{"formula": "CF2 on clean Si0.5Ge0.5(100)-p(2×2) with buckled dimers", "case": "associative (non-dissociative) adsorption at 0.82 nm⁻²", "xc": "r2SCAN+rVV10", "remark": "one random arrangement of the alloy", "shortest bond from adsorbate C to surface Ge [Å]": 2.08, "shortest bond from adsorbate C to surface Si [Å]": 1.93, "largest change in C-F bond length on adsorption [Å]": 0.046}